First-principles data

PBEsol run on alpha-quartz-type boron phosphate, under biaxial strain of +3% in the (0001) plane finished: elastic strain energy = 7.768 meV atom⁻¹, half-trace of the in-plane stress tensor (compression negative) = 4.600 GPa
PBE+D3(BJ) run on simple cubic antimony, starting from the Pm-3m structure (remark: doubtful) finished: DOS within ~0.4 eV of EF = 0.478 states/eV per atom, total-energy difference E − E_R3̄m = -0.02 meV atom⁻¹
PBEsol run on PdWSi (Cm) finished: DOS within ~0.4 eV of EF = 0.560 states/eV per atom
MACE-MPA-0 (machine-learned potential) run on NbHf₃O₈ (P4/mmm) finished: Voigt–Reuss–Hill shear modulus = 102.0 GPa, Young's modulus E in the Hill approximation = 271.1 GPa, C11 = 404.5 GPa, C12 = 291.6 GPa, C13 = 107.3 GPa, C33 = 563.5 GPa
vdW-DF run on CdMnCl₄, 2D sheet, lattice parameters set to MgCdCl₄ values finished: magnetic moment = 0.83 μB/atom
MACE-MPA-0 (machine-learned potential) run on AlGaSc₂O₆ (Cm) finished: volume per atom = 11.1 Å3/atom
HSE06@PBE run on Li2NbBiO6 (R3), -1.5% biaxial strain in the (0001) plane finished: calculated Eg (direct) = 3.066 eV
PBEsol run on Ru₄GeV (P6̄) finished: DOS within ~0.4 eV of EF = 0.816 states/eV per atom
PET-OMat-S (machine-learned potential) run on hexagonal silver oxide finished: C44 = 41.81 GPa, ν_VRH = 0.369, aggregate compressional wave velocity VP = 3.862 km s⁻¹, polycrystalline transverse sound velocity = 1.759 km s⁻¹, elastic Debye temperature θD = 241.2 K [expt.: Ag2O (Pn-3m): Debye temperature 90 K]
r2SCAN run on InBSbAs (Pmm2) finished: DOS(EF) = 0.482 states/eV per atom, average Fermi velocity = 6.291 10⁵ m/s
PBEsol run on Zr₂HfSn₃O₉ (Cmmm) finished: me* = 0.26 m₀
PBE+U run on Cr₈NaK₂O₁₇ (Cm) finished: volume per atom = 12.5 Å3/atom